Simulation summary

* TlCu12In6Al5S24 (space group P1): r²SCANh computed band gap Eg 1.49 eV
* hexagonal magnesium nickel oxide (Mg2NiO3) (space group P63/mmc, hexagonal), ion: O, by: vacancy, directions: 1: r²SCAN+U (on a learned potential's structures, which DFT didn't relax again where its forces were small, with any size correction from that potential's own relaxations) (remark: here with no correction for the supercell's size) migration energy for vacancy-mediated O diffusion along the most favorable pathway 1.70 eV
* orthorhombic LiAl5As4S2 (space group Pmc21, orthorhombic): r²SCAN+rVV10 shear modulus μ 34 GPa, elastic modulus 86 GPa
* tetragonal intermetallic Ta4ReAu2 (space group I4/mmm, tetragonal): r2SCAN meta-GGA bulk modulus 235 GPa
* Ga2SbP (space group I-42d), interstitial H: r²SCAN, against HSE06's band edges depth of the donor charge transition level from the CBM 0.86 eV, acceptor transition level relative to the valence band maximum 0.74 eV, depth ΔE of the deepest defect level from the closer of Ec and Ev 0.74 eV, defect formation energy of interstitial hydrogen in the +1 charge state for EF at the top of the valence band 1.33 eV
* tetragonal lithium manganese titanium oxide (Li2MnTiO4) (space group P4122, tetragonal): r²SCAN+U average volume per atom 9.6 Å³/atom
* tetragonal potassium hafnium molybdenum oxide (K2HfMo2O9) (space group P42/m, tetragonal): r²SCAN+U+rVV10 E_f -2.38 eV/atom
* zinc-blende ZnS: DD-r²SCANH with spin-orbit coupling Eg^dir − Eg (DD-r2SCANH) 0.00 eV
* LuMg2Ni (space group Cmcm): r2SCAN meta-GGA magnetic moment per atom 0.00 Bohr magnetons per atom
* CdNiGe2O6 (space group C2/c), (110) surface: r2SCAN meta-GGA surface formation energy 0.92 J/m^2
* KNa2Li6Sb3 (space group Immm): r2SCAN meta-GGA average volume per atom 21.0 Å³/atom
* Nb9O21(AsO4) (space group I-4): r2SCAN meta-GGA E_f -2.75 eV/atom
* monoclinic rubidium titanium oxide (RbTi5O8) (space group C2/m, monoclinic): r2SCAN meta-GGA (remark: the magnetic order is undecided) largest local moment 0.56 Bohr magnetons, Js 0.07 T, E(lowest non-FM order) − E(FM) 0.0 meV per magnetic atom
* orthorhombic thallium barium fluoride (TlBa2F7) (space group P212121, orthorhombic), point defect Ag_i: r2SCAN meta-GGA single-atom silver binding energy in the host -1.32 eV, ΔV_rel(Ag_i) 11.8 Å3, Δμ_tot of the cell upon incorporation of a single Ag atom 1 Bohr magnetons
* Li10Mg3Zn7N10 (space group C222), (111) surface: r2SCAN meta-GGA surface formation energy 1.23 J/m^2
* tetragonal La2ON (space group P4/mmm, tetragonal), (110) slab: r2SCAN meta-GGA work function 1.88 eV
* Th4MnFe3Si4 (space group P-42m): r2SCAN meta-GGA E_f -0.50 eV/atom
* Ca14PbGe17O48 (space group P1): r2SCAN meta-GGA magnetic moment per atom 0.00 Bohr magnetons per atom
* CsNaLiCuTe2 (space group P-4m2): HSE06+D3 computed smallest direct band-gap energy Eg,dir 1.77 eV, computed band-gap energy (incl. SOC) 1.50 eV, density 5.19 g/cm3, signed distance to the hull of all other phases (positive above) 35 meV/atom
* LiCuNi2V2O8 (space group C2/m): r²SCAN+rVV10 average volume per atom 10.4 Å³/atom
* BaPbSe2 (space group P21/c), K on Ba's site: the study of a defect (r²SCAN, against HSE06's band edges, with one trapped carrier's self-interaction removed) defect formation energy E_f (EF at midgap, most favorable chemical potentials) -0.18 eV
* half-Heusler HfIrSb: r2SCAN meta-GGA E_f -1.05 eV/atom
* orthorhombic BeSiO3 (space group Ibam, orthorhombic): HSE06 hybrid DFT magnetic moment per atom 0.00 Bohr magnetons per atom
* triclinic Ga(OH)2F (space group P-1, triclinic): vdW-DF3-opt2 average volume per atom 8.5 Å³/atom